| Crystal | Space group | Theory | Average distance from O to its 2 nearest neighbors [Å] |
|---|---|---|---|
| SiSO | I2$_{1}$2$_{1}$2$_{1}$, #24 | HSE | 1.632 |